Q: What does HSE06 on r2SCAN geometries give for a Ga atom (bonded to 4 O at 1.82 to 1.90 Å) in amorphous InGaZnO4 generated with a cooling rate of 3 K/ps (quenched structure 8, no defects) (remark: such values missed their lab check; a learned potential made the glass)?
A: The quadrupole coupling C_Q of ⁷¹Ga is 14.1 MHz.

Task: estimate the r2SCAN+rVV10 result for a free-standing (111) film of 10 cation layers cut from polar orthorhombic (Pca21) ZrO2 (polar axis c, bare) (remark: not checked against measurements; the k-mesh can miss a band edge).
Answer: electron affinity (from the bulk band edge, polarization's positive face) 1.37 eV and electron affinity (from the bulk band edge, polarization's negative face) 4.67 eV

Task: estimate the B2GP-PLYP-D3(BJ)//ωB97X-D3(BJ) result for electron-impact ion-pair formation from gas-phase IrHCl2 giving IrHCl⁺ and Cl⁻ (remark: not checked against measurements).
Answer: thermochemical threshold energy at 0 K 9.30 eV

Task: estimate the DFT-PBEsol result for rutile-phase TiO2 with 3 substitutional Si on the Ti sublattice per 8-formula-unit supercell (one quasi-random cell, stress-free, space group P-1, the ideal rutile cell's axes a ≤ b) (remark: not checked against measurements; functionals give different space groups).
Answer: lattice constant a 4.490 Å, lattice constant b 4.496 Å, lattice constant c 2.841 Å, volume per formula unit 28.67 Å³ and largest deviation of a cell angle from 90° 1.3 degrees

Q: What does r2SCAN on r2SCAN+rVV10 geometries give for intact adsorbed Mo(C6H6)2 on amorphous SiO2 surface with OH at an areal density of 4.1 nm⁻² (adsorbate coverage of 0.69 per nm²) (remark: one small patch, and a learned potential made the glass; the surface is metastable, as it has a lower form)?
A: The shift of the vacuum level by the adsorbate (relative to the adsorbate-free surface) is -0.33 eV.

Task: estimate the r2SCAN-D4/SMD//B3LYP-D4 with no outer waters result for the aqueous conversion of [In(C7H5O2)(H2O)5]²⁺ (octahedral, singlet, ligand bound by 1 carboxyl O) to [In(C7H5O2)(H2O)6]²⁺ (pentagonal bipyramidal, singlet, ligand bound by 1 carboxyl O) (balanced by liquid water; ligand, in any protonation state: benzoate) (remark: not checked against measurements).
Answer: standard Gibbs energy change at 25 °C 18.9 kJ/mol

Q: What does PW6B95-D3(BJ)//ωB97X-D3(BJ) give for the gas-phase addition pathway from VOCl3 + H2 to VH(OH)Cl3 (remark: not checked against measurements)?
A: The reaction enthalpy at 298 K is 103.4 kJ/mol.

Task: estimate the DFT (r2SCAN) result for an O atom (bonded to 3 In and 1 Zn; 3.14 Å from the defect) at an O vacancy (charge +2; the missing O was bonded to 2 In and 1 Ga; nearest metals Ga at 2.4 Å, In at 2.6 Å, Ga at 3.2 Å, In at 3.3 Å and Zn at 3.4 Å) in amorphous 3:1:2 indium-gallium-zinc oxide (remark: not checked against measurements; a learned potential made the glass; without the cell's charged background, about 0.2 eV higher per unit of positive charge; with the core hole its sign may differ).
Answer: initial-state O 1s binding-energy shift (relative to its element's mean in the defect-free film) 0.47 eV and initial-state O 1s binding-energy shift (relative to the same atom without the defect) 0.38 eV

Q: What does HSE06 on r2SCAN geometries give for an O atom (bonded to 2 In and 2 Zn at 1.91 to 2.17 Å) in amorphous 5:1:3 indium-gallium-zinc oxide (quenched structure 4, no defects) (remark: such values missed their lab check; a learned potential made the glass)?
A: The quadrupole coupling C_Q of ¹⁷O is 2.12 MHz.

Q: What does DFT-PBEsol give for GeLaPt (#109) (r2SCAN-relaxed structure)?
A: The ballistic conductance per area (across the (001) plane) is 0.264 ×10¹⁵ S/m², the ballistic conductance per area (across the (100) plane) is 0.328 ×10¹⁵ S/m², the ballistic conductance per area (across the (110) plane) is 0.368 ×10¹⁵ S/m², the ballistic conductance per area (across the (101) plane) is 0.330 ×10¹⁵ S/m² and the ballistic conductance per area (across the (111) plane) is 0.366 ×10¹⁵ S/m².

Q: What does RPBE//r2SCAN+rVV10 give for the reaction Si2Cl6 → Si2Cl5* + Cl* on clean (110) surface of tungsten (1.13 nm² supercell) (remark: not checked against measurements)?
A: The reaction energy (from the separated reactants to the adsorbed products) is -1.50 eV.

Q: What does r2SCAN+rVV10 give for the etch step (*N)SiF3 + HCl(g) → *NH + SiClF3(g) (HCl breaking the last Si-N back bond; once the site has reacted with 2 HF) on β-Si3N4(0001) surface with 6.0 OH groups and 6.0 NH groups per nm² (1.50 nm² surface cell) (remark: this method missed its lab check on barriers; the reference surface relaxed to a lower form; the surface is metastable, as it has a lower form)?
A: The activation barrier (from the adsorbed state) is 1.01 eV, the transition-state energy (relative to the separated reactants) is 0.56 eV and the reverse barrier (from the adsorbed products) is 1.07 eV.

Q: What does rev-vdW-DF2 give for the fragmentation of adsorbed Ir(C2H4) into one Ir adatom and adsorbed C2H4 on Ir(111) already carrying 3.9 I adatoms per square nanometer (surface cell area 1.03 nm²) (remark: DFT didn't follow the whole path)?
A: The Ir-C distance in the transition state (breaking bond) is 2.47 Å, the magnitude of the transition state's imaginary frequency (rigid slab) is 89 cm-1, the net Bader charge on the adsorbate in the transition state is -0.08 e and the zero-point correction to the forward barrier is -0.04 eV.

Task: estimate the scalar-relativistic r2SCAN result for an isolated neutral P–Hg atom pair (lowest-energy electronic state found).
Answer: highest occupied orbital energy (0.6 Å apart) -2.06 eV, highest occupied orbital energy (0.7 Å apart) -3.17 eV, highest occupied orbital energy (0.8 Å apart) -6.99 eV, highest occupied orbital energy (0.9 Å apart) -6.38 eV, highest occupied orbital energy (1 Å apart) -6.05 eV and highest occupied orbital energy (1.1 Å apart) -5.68 eV

Task: estimate the r2SCAN with HSE06 band edges result for the S_O defect in HfO4Zr (#65) (site 4j, 2 × Hf + 1 × Zr, mean distance 2.10 Å, growth optimized for incorporation, Δμ(S) = -0.11 eV, Δμ(O) = -2.95 eV vs. elemental references) (remark: an unsure finite-size correction; the host itself is unstable; the chemical potentials are unsure; not checked against measurements).
Answer: formation energy with Fermi level at valence band top (charge +6) -9.07 eV

Task: estimate the optB88-vdW//rev-vdW-DF2 result for the fragmentation of adsorbed SiF2N(CH3)2 into N(CH3)2 and SiF2 adspecies on Si-terminated Mo3Si(110) (remark: not checked against measurements).
Answer: reaction energy (each species adsorbed separately) 0.70 eV

Q: What does hybrid DFT (HSE06) give for the S_N defect in orthorhombic N5Ta3 (occupying 8f with 3 Ta neighbours at an average 2.01 Å) (remark: a further charge may be stable; this method missed its lab check)?
A: The highest stable charge is 1 e and the lowest stable charge is 0.00 e.

Q: What does B2GP-PLYP-D3(BJ)//ωB97X-D3(BJ) give for the gas-phase dissociative ionization e⁻ + PH(iPr) → PH⁺ + iPr + 2 e⁻ (remark: not checked against measurements)?
A: The thermochemical threshold energy at 0 K is 12.66 eV.

Q: What does DFT (r2SCAN) give for an O atom (bonded to 1 In and 3 Zn at 1.95 to 2.19 Å) in amorphous 2:1:3 indium-gallium-zinc oxide (quenched structure 2, no defects) (remark: such values missed their lab check; a learned potential made the glass)?
A: The quadrupole coupling C_Q of ¹⁷O is -1.19 MHz and the field-gradient asymmetry η is 0.68.

Q: What does DFT (r2SCAN) give for an In atom (bonded to 6 O at 2.12 to 2.28 Å) in a-In-Zn-O (cation ratio In:Zn = 1:1) (quenched structure 1, no defects) (remark: such values missed their lab check, which had only other elements; a learned potential made the glass)?
A: The quadrupole coupling C_Q of ¹¹⁵In is -92 MHz and the field-gradient asymmetry η is 0.67.

Task: estimate the DFT (r2SCAN) result for interstitial H in amorphous In-Ga oxide (In:Ga = 3:1) (180-atom sample no. 2) (remark: a learned potential made the glass; not checked against measurements).
Answer: mean energy over all O sites, relative to the most stable form found (charge +1) 0.88 eV and standard deviation of the energy over all O sites (charge +1) 0.41 eV

Q: What does harmonic transition-state theory on optB88-vdW//rev-vdW-DF2 give for the reaction HBr* → Br* + H* on Si-terminated TiSi(210) (axes b < c < a) (remark: the same calculation in rev-vdW-DF2 missed its lab check on barriers; the saddle is mainly another motion than the bond's breaking)?
A: The log10 of the forward rate constant in s⁻¹ (200 °C) is 12.7, the log10 of the forward rate constant in s⁻¹ (300 °C) is 12.8, the log10 of the forward rate constant in s⁻¹ (400 °C) is 12.8, the log10 of the backward rate constant in s⁻¹ (300 °C, per site at unit coverages) is 1.9 and the log10 of the reaction probability per collision from the gas (300 °C) is 0.0.

Task: estimate the dielectric-dependent range-separated hybrid r2SCAN result for Y adatom on free-standing monolayer 2H-WS2 (remark: a further charge may be stable).
Answer: most stable charge with Fermi level in mid gap 1 e, highest stable charge 2 e and lowest stable charge 0.00 e

Q: What does ωB97M-V//r2SCAN+rVV10 give for the reaction Y* + 3 F* + 3 Hacac(g) → Y vacancy + Y(acac)3(g) + 3 HF(g) at a top Y atom (originally bonded to 3 O and 3 F) on fluorinated (111) facet of bixbyite Y2O3 carrying 3.1 F per square nanometre (1.94 nm² surface cell) (remark: r2SCAN+rVV10 missed its lab check on which materials etch)?
A: The overall reaction energy per atom removed is 7.38 eV.

Task: estimate the r2SCAN ΔSCF on r2SCAN+rVV10 geometries result for a surface Si atom (bonded to 2 Si and 4 Ti, and to Si of the adsorbate; 0.1 Å below the adsorbate-free surface's top heavy atom; one of 2 alike) beside intact adsorbed SiH2Cl2 on bare C54-TiSi2(001) (coverage 0.64 per nm²) (remark: its lab check passed, but had no case like this; the thin slab distorts; the surface is metastable, as it has a lower form; at best metastable, as a reacted form is lower).
Answer: core-level Si 2p3/2 binding energy (from the Fermi level, calibrated to one measured line) 98.97 eV, core-level Si 2p3/2 binding-energy shift (relative to the substrate's own line) -0.01 eV, initial-state part of the Si 2p3/2 shift (relative to the substrate's own line) 0.15 eV and final-state (screening) part of the Si 2p3/2 shift (relative to the substrate's own line) -0.16 eV

Task: estimate the scalar-relativistic ωB97M-V result for an isolated neutral Zn–Nb atom pair (lowest-lying state found, central collision (b = 0), energy in the centre-of-mass frame) (remark: not checked against measurements).
Answer: distance of closest approach (at 1000 eV) 0.608 Å and distance of closest approach (at 3000 eV) 0.430 Å

Q: What does optB88-vdW//r2SCAN+rVV10 give for the reaction SiMe2Cl2 → SiMe2Cl* + Cl* (SiMe2Cl2 = dichlorodimethylsilane) on a-Al2O3 slab with 7.2 surface OH per nm² (1.11 nm² supercell) (remark: not checked against measurements; a product has no bond to the surface, and might desorb; one patch of a glass that a learned potential made; the slab has a lower form)?
A: The reaction energy (from the separated reactants to the adsorbed products, with the surface annealed) is -1.42 eV.

Q: What does rev-vdW-DF2 give for CH3CH2CH3 adsorbed on Si-terminated NiSi2(111)?
A: The C-C bond length within the adsorbate is 1.53 Å.

Q: What does r2SCAN+rVV10 give for a C atom (bonded to 3 H and N; one of 4 alike) of intact adsorbed SiMe2(NMe2)2 on amorphous HfO2 with 6.7 OH per nm² (coverage 0.84 per nm²) (remark: one small patch, and a learned potential made the glass)?
A: The shortest bond length C-H is 1.08 Å, the longest bond length C-H is 1.10 Å, the bond length C-N is 1.48 Å and the height above the adsorbate-free surface's top heavy atom is -0.7 Å.

Q: What does scalar-relativistic r2SCAN give for an isolated neutral Se–I atom pair (lowest unrestricted SCF solution located)?
A: The net number of unpaired spins (0.7 Å apart) is 3, the net number of unpaired spins (0.8 Å apart) is 1, the net number of unpaired spins (0.9 Å apart) is 1, the net number of unpaired spins (1 Å apart) is 1, the net number of unpaired spins (1.1 Å apart) is 1 and the net number of unpaired spins (1.2 Å apart) is 1.

Q: What does HISS + transition-state theory with a kT/h prefactor give for regular Hf–O bond near the interface between amorphous InGaZn4O7 and amorphous HfO2 on top of it (1.7 Å into the amorphous HfO2 from interface 2, total charge 0, reaction: among the atoms of Hf-O + HF, a step that breaks In-F, Zn-F, Hf-O, Hf-O and O-H and forms Zn-O, O-H, Hf-F and Hf-F) (remark: one path at one site in one model; a more direct path may be much lower; not checked against measurements)?
A: The log10 of the zero-point-corrected forward rate per second (at 125 °C) is -15.3, the log10 of the zero-point-corrected forward rate per second (at 400 °C) is -3.6, the log10 of the zero-point-corrected reverse rate per second (at 125 °C) is -1.9 and the log10 of the zero-point-corrected reverse rate per second (at 400 °C) is 4.4.

Task: estimate the r2SCAN+rVV10//rev-vdW-DF2 result for Al(CH3)I2* → Al(CH3)I* + I* on the Al-terminated Al3Ta(110) surface (remark: this method puts whole depositions too far uphill).
Answer: reaction energy (each species adsorbed separately) 0.29 eV